Simulation summary

Task: estimate the DFT-r2SCAN result for Au11CuSi2 [Immm] (middle one of the dopant pairs).
Answer: d_min(Cu–Cu) 4.162 Å

Q: What does DFT-PBEsol give for Au3Pd22Cu2Y9 [P1] (middle one of the dopant pairs)?
A: The d_min(Cu–Cu) is 4.479 Å.